Sc-substituted wurtzite AlN (33.3% cation-site substitution), film orientation (0001), -1% biaxial strain, single quasi-random Al$_{32}$Sc$_{16}$N$_{48}$ supercell, mono-domain
functional: DFT (LDA)
remark: not checked against measurements
piezoelectric strain coefficient d$_{33}$,f of a clamped thin film, normal to the film plane: 11.32 pm/V

polar Pca2₁ phase of Hf$_{0.5}$Zr$_{0.5}$O$_2$ with 6.25 cat.% Ge, film orientation (111), biaxial strain -2%, alloy model: one Hf$_{15}$Zr$_{15}$Ge$_2$O$_{64}$ SQS, domain state: single, tensor axes: 1 = long axis, 3 = P direction from the fluorite reference
functional: DFT (LDA)
remark: not checked against measurements
piezoelectric strain coefficient d$_{33}$,f of a clamped thin film, normal to the film plane: -5.18 pm/V

Lu-substituted wurtzite GaN (16.7% cation-site substitution), film orientation (0001), +1% biaxial strain, single quasi-random Ga$_{40}$Lu$_8$N$_{48}$ supercell, mono-domain
functional: DFT (r2SCAN)
remark: the same calculation in r2SCAN+rVV10 missed its lab check
piezoelectric strain coefficient d$_{33}$,f of a clamped thin film, normal to the film plane: 5.12 pm/V

wurtzite Al0.67Sc0.33N with Ga on 8.33% of the cation sites, (0001) film at 0% biaxial strain, one quasi-random Al28Sc16Ga4N48 cell, single domain
functional: DFT (r2SCAN)
remark: the same calculation in r2SCAN+rVV10 missed its lab check
piezoelectric strain coefficient d$_{33}$,f of a clamped thin film, normal to the film plane: 10.93 pm/V

polar orthorhombic (Pca2_1) Hf$_{0.5}$Zr$_{0.5}$O$_2$, Al on 6.25% of cation sites, Y on 6.25% of cation sites, compensating O vacancies on 3.12% of O sites, unstressed, one Hf$_{14}$Zr$_{14}$Al$_2$Y$_2$O$_{62}$ special quasi-random structure, single-domain, long axis labelled 1, positive 3 along the polarization relative to the fluorite parent phase
functional: DFT-PBEsol
remark: not checked against measurements
piezoelectric strain coefficient d33,f of a laterally clamped film, along c: -5.82 pm/V

polar orthorhombic (Pca21) Hf$_{0.5}$Zr$_{0.5}$O$_2$, film orientation (101), biaxial strain -1%, alloy model: one Hf$_{16}$Zr$_{16}$O$_{64}$ SQS, domain state: single, tensor axes: 1 = long axis, 3 = P direction from the fluorite reference
functional: DFT-PBEsol
remark: not checked against measurements
piezoelectric strain coefficient d$_{33}$,f of a clamped thin film, normal to the film plane: -4.50 pm/V

La-substituted wurtzite AlN (8.33% cation-site substitution), film orientation (0001), -3% biaxial strain, single quasi-random Al$_{44}$La$_4$N$_{48}$ supercell, mono-domain
functional: r²SCAN+rVV10
remark: this method missed its lab check
piezoelectric strain coefficient d$_{33}$,f of a clamped thin film, normal to the film plane: 2.55 pm/V

polar orthorhombic (Pca21) ZrO2 with Al on 6.25% of the cation sites and Ta on 6.25% of the cation sites, (001) film at 0% biaxial strain, one quasi-random Zr28Al2Ta2O64 cell, single domain, axis 1 the long one and 3 along the polarization as counted from fluorite
functional: r²SCAN+rVV10
remark: not checked against measurements
piezoelectric strain coefficient d$_{33}$,f of a clamped thin film, normal to the film plane: -4.76 pm/V

wurtzite AlN co-doped with Mg (16.7% of cation sites) and Zr (16.7% of cation sites), film orientation (0001), +2% biaxial strain, single quasi-random Al$_{32}$Mg$_8$Zr$_8$N$_{48}$ supercell, mono-domain
functional: r²SCAN+rVV10
remark: this method missed its lab check
piezoelectric strain coefficient d$_{33}$,f of a clamped thin film, normal to the film plane: 16.48 pm/V

Lu-substituted wurtzite GaN (33.3% cation-site substitution), film orientation (0001), +3% biaxial strain, single quasi-random Ga$_{32}$Lu$_{16}$N$_{48}$ supercell, mono-domain
functional: DFT-PBEsol
remark: the same calculation in r2SCAN+rVV10 missed its lab check
piezoelectric strain coefficient d$_{33}$,f of a clamped thin film, normal to the film plane: 14.63 pm/V

Ga-substituted wurtzite Al$_{0.75}$Sc$_{0.25}$N (16.7% cation-site substitution), film orientation (0001), +3% biaxial strain, single quasi-random Al$_{28}$Sc$_{12}$Ga$_8$N$_{48}$ supercell, mono-domain
functional: DFT (LDA)
remark: the same calculation in r2SCAN+rVV10 missed its lab check
piezoelectric strain coefficient d$_{33}$,f of a clamped thin film, normal to the film plane: 18.32 pm/V

wurtzite GaN co-doped with Zn (8.33% of cation sites) and Ti (8.33% of cation sites), film orientation (0001), -2% biaxial strain, single quasi-random Ga$_{40}$Zn$_4$Ti$_4$N$_{48}$ supercell, mono-domain
functional: DFT (LDA)
remark: the same calculation in r2SCAN+rVV10 missed its lab check
piezoelectric strain coefficient d$_{33}$,f of a clamped thin film, normal to the film plane: 1.57 pm/V

polar orthorhombic (Pca21) HfO$_2$, (111) film, 0% biaxial strain, single domain, axis 1 = long axis, axis 3 ∥ P (fluorite reference)
functional: r²SCAN+rVV10
remark: not checked against measurements
piezoelectric strain coefficient d$_{33}$,f of a clamped thin film, normal to the film plane: -1.78 pm/V

Cd-substituted wurtzite ZnO (25% cation-site substitution), film orientation (0001), -2% biaxial strain, single quasi-random Zn$_{36}$Cd$_{12}$O$_{48}$ supercell, mono-domain
functional: DFT (r2SCAN)
remark: the same calculation in r2SCAN+rVV10 missed its lab check
piezoelectric strain coefficient d$_{33}$,f of a clamped thin film, normal to the film plane: 5.07 pm/V

polar orthorhombic (Pca21) Hf0.5Zr0.5O2 with Sc on 12.5% of the cation sites and compensating vacancies on 3.12% of the O sites, (001) film at -2% biaxial strain, one quasi-random Hf14Zr14Sc4O62 cell, single domain, axis 1 the long one and 3 along the polarization as counted from fluorite
functional: DFT (r2SCAN)
remark: not checked against measurements; the polar phase is strongly distorted; functionals disagree widely
piezoelectric strain coefficient d$_{33}$,f of a clamped thin film, normal to the film plane: 2.93 pm/V

polar orthorhombic (Pca21) ZrO$_2$ with Sr on 3.12% of the cation sites and compensating vacancies on 1.56% of the O sites, film orientation (001), biaxial strain -1%, alloy model: one Zr$_{31}$SrO$_{63}$ SQS, domain state: single, tensor axes: 1 = long axis, 3 = P direction from the fluorite reference
functional: DFT (r2SCAN)
remark: not checked against measurements
piezoelectric strain coefficient d$_{33}$,f of a clamped thin film, normal to the film plane: -2.90 pm/V

wurtzite Al0.75Sc0.25N with La on 16.7% of the cation sites, (0001) film at +1% biaxial strain, one quasi-random Al28Sc12La8N48 cell, single domain
functional: DFT-PBEsol
remark: the same calculation in r2SCAN+rVV10 missed its lab check
piezoelectric strain coefficient d$_{33}$,f of a clamped thin film, normal to the film plane: 13.69 pm/V

polar Pca2₁ phase of Hf$_{0.5}$Zr$_{0.5}$O$_2$ with 12.5 cat.% Ti, unstressed, one Hf$_{14}$Zr$_{14}$Ti$_4$O$_{64}$ special quasi-random structure, single-domain, long axis labelled 1, positive 3 along the polarization relative to the fluorite parent phase
functional: DFT (r2SCAN)
remark: not checked against measurements; functionals disagree widely
piezoelectric strain coefficient d33,f of a laterally clamped film, along c: -6.26 pm/V

polar orthorhombic (Pca21) ZrO$_2$, (011) film, +2% biaxial strain, single domain, axis 1 = long axis, axis 3 ∥ P (fluorite reference)
functional: DFT (LDA)
remark: not checked against measurements
piezoelectric strain coefficient d$_{33}$,f of a clamped thin film, normal to the film plane: -2.95 pm/V

polar orthorhombic (Pca21) HfO$_2$ with Y on 12.5% of the cation sites and compensating vacancies on 3.12% of the O sites, film orientation (111), biaxial strain +2%, alloy model: one Hf$_{28}$Y$_4$O$_{62}$ SQS, domain state: single, tensor axes: 1 = long axis, 3 = P direction from the fluorite reference
functional: DFT (LDA)
remark: not checked against measurements; the polar phase is strongly distorted; functionals disagree widely
piezoelectric strain coefficient d$_{33}$,f of a clamped thin film, normal to the film plane: 3.82 pm/V

Lu-substituted wurtzite AlN (33.3% cation-site substitution), film orientation (0001), -1% biaxial strain, single quasi-random Al$_{32}$Lu$_{16}$N$_{48}$ supercell, mono-domain
functional: DFT (r2SCAN)
remark: the same calculation in r2SCAN+rVV10 missed its lab check
piezoelectric strain coefficient d$_{33}$,f of a clamped thin film, normal to the film plane: 7.27 pm/V

wurtzite Al0.75Sc0.25N with La on 8.33% of the cation sites, (0001) film at +2% biaxial strain, one quasi-random Al32Sc12La4N48 cell, single domain
functional: DFT (LDA)
remark: the same calculation in r2SCAN+rVV10 missed its lab check
piezoelectric strain coefficient d$_{33}$,f of a clamped thin film, normal to the film plane: 17.16 pm/V

wurtzite GaN with Lu on 8.33% of the cation sites, (0001) film at +1% biaxial strain, one quasi-random Ga44Lu4N48 cell, single domain
functional: r²SCAN+rVV10
remark: this method missed its lab check
piezoelectric strain coefficient d$_{33}$,f of a clamped thin film, normal to the film plane: 3.77 pm/V

polar orthorhombic (Pca21) HfO2 with Mg on 3.12% of the cation sites and compensating vacancies on 1.56% of the O sites, (001) film at +3% biaxial strain, one quasi-random Hf31MgO63 cell, single domain, axis 1 the long one and 3 along the polarization as counted from fluorite
functional: r²SCAN+rVV10
remark: not checked against measurements
piezoelectric strain coefficient d$_{33}$,f of a clamped thin film, normal to the film plane: -7.38 pm/V

wurtzite AlN co-doped with Ca (16.7% of cation sites) and Si (16.7% of cation sites), film orientation (0001), +3% biaxial strain, single quasi-random Al$_{32}$Ca$_8$Si$_8$N$_{48}$ supercell, mono-domain
functional: r²SCAN+rVV10
remark: this method missed its lab check
piezoelectric strain coefficient d$_{33}$,f of a clamped thin film, normal to the film plane: 6.79 pm/V

wurtzite GaN co-doped with Ca (33.3% of cation sites) and Nb (16.7% of cation sites), no applied stress, one SQS realization with cell contents Ga$_{24}$Ca$_{16}$Nb$_8$N$_{48}$, uniformly poled (one domain)
functional: DFT (LDA)
remark: the same calculation in r2SCAN+rVV10 missed its lab check; functionals disagree widely
piezoelectric strain coefficient d33,f of a laterally clamped film, along c: 14.56 pm/V

wurtzite AlN co-doped with Ca (8.33% of cation sites) and Si (8.33% of cation sites), film orientation (0001), +1% biaxial strain, single quasi-random Al$_{40}$Ca$_4$Si$_4$N$_{48}$ supercell, mono-domain
functional: DFT (LDA)
remark: the same calculation in r2SCAN+rVV10 missed its lab check
piezoelectric strain coefficient d$_{33}$,f of a clamped thin film, normal to the film plane: 6.33 pm/V

polar orthorhombic (Pca21) HfO$_2$ with In on 6.25% of the cation sites and compensating vacancies on 1.56% of the O sites, film orientation (111), biaxial strain 0%, alloy model: one Hf$_{30}$In$_2$O$_{63}$ SQS, domain state: single, tensor axes: 1 = long axis, 3 = P direction from the fluorite reference
functional: DFT (LDA)
remark: not checked against measurements
piezoelectric strain coefficient d$_{33}$,f of a clamped thin film, normal to the film plane: -1.31 pm/V

polar orthorhombic (Pca21) HfO$_2$ with Sr on 6.25% of the cation sites and compensating vacancies on 3.12% of the O sites, film orientation (111), biaxial strain -2%, alloy model: one Hf$_{30}$Sr$_2$O$_{62}$ SQS, domain state: single, tensor axes: 1 = long axis, 3 = P direction from the fluorite reference
functional: DFT (r2SCAN)
remark: not checked against measurements
piezoelectric strain coefficient d$_{33}$,f of a clamped thin film, normal to the film plane: -5.82 pm/V

polar orthorhombic (Pca2_1) Hf$_{0.5}$Zr$_{0.5}$O$_2$, Al on 12.5% of cation sites, Ti on 6.25% of cation sites, compensating O vacancies on 3.12% of O sites, unstressed, one Hf$_{13}$Zr$_{13}$Al$_4$Ti$_2$O$_{62}$ special quasi-random structure, single-domain, long axis labelled 1, positive 3 along the polarization relative to the fluorite parent phase
functional: DFT (r2SCAN)
remark: not checked against measurements; the polar phase is strongly distorted; a more distorted form of the stress-free polar phase is lower
piezoelectric strain coefficient d33,f of a laterally clamped film, along c: -8.11 pm/V

polar Pca2₁ phase of HfO$_2$ with 6.25 cat.% Ce, film orientation (111), biaxial strain -2%, alloy model: one Hf$_{30}$Ce$_2$O$_{64}$ SQS, domain state: single, tensor axes: 1 = long axis, 3 = P direction from the fluorite reference
functional: DFT (r2SCAN)
remark: not checked against measurements
piezoelectric strain coefficient d$_{33}$,f of a clamped thin film, normal to the film plane: -3.52 pm/V

wurtzite AlN co-doped with Ca (16.7% of cation sites) and Ti (16.7% of cation sites), film orientation (0001), +2% biaxial strain, single quasi-random Al$_{32}$Ca$_8$Ti$_8$N$_{48}$ supercell, mono-domain
functional: DFT-PBEsol
remark: the same calculation in r2SCAN+rVV10 missed its lab check
piezoelectric strain coefficient d$_{33}$,f of a clamped thin film, normal to the film plane: 11.55 pm/V